- orthorhombic zinc silicon nitride (space group Pna2_1, orthorhombic), Sb_Si center, site fraction 1/8: PBEsol net spin moment of the cell 0.926 μB, largest spin moment on one atom 0.172 μB
- BeCu2I4 (beryllium copper iodide) (space group I-42m, tetragonal), Pt_Cu center, site fraction 1/10: r2SCAN net spin moment of the cell 1 μB, largest spin moment on one atom 0.480 μB
- MgMnF4 (magnesium manganese fluoride) (space group P2_1/c, monoclinic), Br_F center (next to 1 Mg and 2 Mn), site fraction 1/24: LDA net spin moment of the cell 0.000 μB, largest spin moment on one atom 4.860 μB
- rock-salt CrN (space group Fm-3m), Ga substituting for Cr, 1 in 16: r2SCAN (remark: not the ground state; doubtful) net spin moment of the cell 44.43 μB
- K3NaFe2O8 (space group P-3m1), Mn substituting for Fe, 1 in 4: PBEsol+U net spin moment of the cell 7 μB, largest spin moment on one atom 1.648 μB
- chalcopyrite zinc tin diarsenide, Na_Zn center, site fraction 1/8: mBEEF (remark: doubtful) net spin moment of the cell 0.190 μB, largest spin moment on one atom 0.020 μB
- MgCd5S2Se4 (space group R3, rhombohedral), V_Cd^0 center (next to 4 Se), periodic cell with 24 atoms: LDA (remark: doubtful: the moment doesn't fit the electron count, so bands are partly filled on this k-mesh) net spin moment of the cell 1.502 μB, largest spin moment on one atom 0.339 μB
- CsAg3Br6 (cesium silver bromide) (space group P1, triclinic), V_Ag^0 center (6-fold site), periodic cell with 30 atoms: PBEsol (remark: doubtful: the moment doesn't fit the electron count, so bands are partly filled on this k-mesh) net spin moment of the cell 0.535 μB, largest spin moment on one atom 0.089 μB
- Sc2CrH6 (scandium chromium hydride) (space group Fm-3m, cubic), V_H^0 center, periodic cell with 36 atoms: r2SCAN net spin moment of the cell 1 μB
- Zr2VCN2 (space group P3m1, trigonal), v_C^0 center, periodic cell with 24 atoms: HSE06 (remark: doubtful) net spin moment of the cell 0.326 μB, largest spin moment on one atom 1.915 μB
- Pb2HfTiO6 (space group P-1), N substituting for O (site 6 of 6), 1 in 24: PBEsol (remark: doubtful: it relaxed to a cell whose proportions differ from the given one's by over 8%) net spin moment of the cell 1 μB, largest spin moment on one atom 0.412 μB
- In2Ga3AlAs6 (space group P2), neutral As vacancy (next to 2 Ga and 2 In), 24-atom cell: WC (remark: doubtful) net spin moment of the cell 0.186 μB, largest spin moment on one atom 0.031 μB
- RbCrSnSe4 (rubidium chromium tin selenide) (space group Pm, monoclinic), V_Se^0 center (site 1 of 4), periodic cell with 28 atoms: r2SCAN+rVV10 (remark: doubtful: the moment doesn't fit the electron count, so bands are partly filled on this k-mesh) net spin moment of the cell 10.5 μB, largest spin moment on one atom 3.138 μB
- Ga4BP5 (space group R3m), neutral P vacancy (site 1 of 5), 40-atom cell: LDA (remark: doubtful: the moment doesn't fit the electron count, so bands are partly filled on this k-mesh) net spin moment of the cell 0.779 μB, largest spin moment on one atom 0.190 μB
- TiSiO4 (space group F-43m), Nb substituting for Ti, 1 in 4: r2SCAN net spin moment of the cell 0.999 μB, largest spin moment on one atom 0.582 μB
- AmO2 (americium(IV) oxide) (space group Fm-3m, cubic), V_O^0 center, periodic cell with 24 atoms: PBEsol+U net spin moment of the cell 42 μB, largest spin moment on one atom 5.211 μB
- ordered CuAlS0.5Se1.5 (space group C2, monoclinic), Co_Cu center, 12.5% Co substitution: r2SCAN+rVV10 net spin moment of the cell 2 μB, largest spin moment on one atom 1.827 μB
- ordered In0.125Ga0.875Te0.125Se0.875 (space group P3m1, trigonal), Sb_Se center (site 3 of 7), site fraction 1/21: N12 (remark: doubtful: the moment doesn't fit the electron count, so bands are partly filled on this k-mesh) net spin moment of the cell 0.576 μB, largest spin moment on one atom 0.075 μB
- Cd3ZnSn2O8 (space group Imm2), neutral Cd-on-Sn antisite, 28-atom cell: PBEsol net spin moment of the cell 1.93 μB, largest spin moment on one atom 0.319 μB
- Cu2MnZrS4 (space group Fmm2), neutral Cu-on-Zr antisite, 32-atom cell: PBEsol (remark: doubtful) net spin moment of the cell 0.180 μB, largest spin moment on one atom 3.937 μB
- FeWO4Cl (space group P4/nmm, tetragonal), Cl_i^0 center, periodic cell with 28 atoms: rVV10 (remark: not the ground state) net spin moment of the cell 19 μB, largest spin moment on one atom 3.763 μB
- ilmenite-type CuVO3 (space group R-3), Sb substituting for Cu, 1 in 8: r2SCAN net spin moment of the cell 2 μB
- wurtzite magnesium selenide (space group P6_3mc, hexagonal), Bi_Se center, site fraction 1/36: vdW-DF-C09 net spin moment of the cell 1 μB, largest spin moment on one atom 0.550 μB
- ordered WS0.5Te1.5 (space group P-3m1, trigonal), Ta_W center (next to 6 Te), site fraction 1/12: B3PW91 (remark: doubtful) net spin moment of the cell 0.500 μB, largest spin moment on one atom 0.058 μB